First-principles data

Formula; Space group; System; Theory; Remark; Surface energy [J m-2]
Zn4PS2I; I-4; (103) surface; DFT (r2SCAN); -; 0.51
YHfB4; P6/mmm; (11-24) slab; DFT (r2SCAN); -; 2.66
ZnNiP2S6; C2; (011) slab; r2SCAN+rVV10; -; 0.35
NdYB2N4; P1; (001) surface, another cut; DFT (r2SCAN); -; 1.50
orthorhombic YFO; -; (001) slab; r2SCAN+U; -; 1.48
Rh2ZnGa; Fm-3m; (331) surface; DFT (r2SCAN); -; 2.08
La2MgAl2O7; P-42_1m; (111) slab; DFT (r2SCAN); -; 1.31
In31Bi29O; Cm; (001) slab; DFT (r2SCAN); -; 0.15
Cs6Pb5InBr18; P-1; (-111) surface; r2SCAN+rVV10; perhaps lowered by a distortion; 0.29
Ba3Al12S20; Pm; (010) surface; DFT (r2SCAN); -; 0.59
Na4Ag4GaAl7O16; P1; (10-1) slab; DFT (r2SCAN); -; 1.29
MgTiO2; P-6m2; (20-21) surface; DFT (r2SCAN); may be polar; 1.46